Computed values

Task: estimate the r2SCAN-D4/SMD//B3LYP-D4 result for the aqueous cleavage of the Si-O bond of SiF3-OSi(OH)3 (a cluster model of SiO2) by HCl (3 further explicit waters, etchant at 1 mol/L, its parts already together, associative path) (remark: this method missed its lab check; the change with temperature is unreliable).
Answer: log₁₀(k_TST/s⁻¹) per bond (80 °C, [preassociated etchant] = 1 M) 0.2